First-principles data

Q: What does r2SCAN+rVV10 give for C<sub>4</sub>H<sub>8</sub>N<sub>10</sub>O<sub>6</sub> [No. 2]?
A: The electron density of states mass is 13 m_e, the effective density of conduction states at 300 K is 1.2e+21 per cm³, the distance to the next conduction band is 0.27 eV, the hole mass is 20 m_e, the hole density of states mass is 11 m_e and the effective density of valence states at 300 K is 8.9e+20 per cm³.

Task: estimate the DFT (r2SCAN) result for VK<sub>2</sub>OF<sub>5</sub> [No. 8].
Answer: volume 16 Å³ per atom

Q: What does r2SCAN+U+rVV10 give for Cs<sub>2</sub>CoC<sub>2</sub>O<sub>6</sub> [No. 12]?
A: The electron density of states mass is 19 m_e, the effective density of conduction states at 300 K is 2.1e+21 per cm³, the distance to the next conduction band of its spin is 0.77 eV, the hole mass is 5.3 m_e, the hole density of states mass is 6.7 m_e and the effective density of valence states at 300 K is 4.3e+20 per cm³.

Q: What does hybrid DFT (HSE06) give for FeTiWO<sub>6</sub> (iron titanium tungsten oxide) [No. 102]?
A: The computed band gap is 1.6 eV.

Q: What does r2SCAN+U give for Cs<sub>3</sub>Li<sub>2</sub>PuCl<sub>9</sub> (cesium lithium plutonium chloride) [No. 164]?
A: The energy above hull is 15 meV/atom and the density is 3.61 g/cm³.

Q: What does DFT (r2SCAN) give for PdBaSeO<sub>6</sub> [No. 149]?
A: The electrons per atom (filled shells, O 2p) is 4.9 and the band centre from the valence band top (filled shells, O 2p) is -2.93 eV.

Q: What does DFT (r2SCAN) give for RbCuCoSe<sub>3</sub> (rubidium copper cobalt selenide) [No. 11]?
A: The permittivity at 633 nm (ε1) is 7.1 and the permittivity at 633 nm (ε2) is 11.

Task: estimate the DFT (r2SCAN) result for Co<sub>2</sub>PtSb<sub>6</sub> (cobalt platinum antimonide) [No. 162].
Answer: mean Bader basin volume (Co) 13.5 Å³, mean Bader basin volume (Pt) 23.6 Å³ and mean Bader basin volume (Sb) 24.1 Å³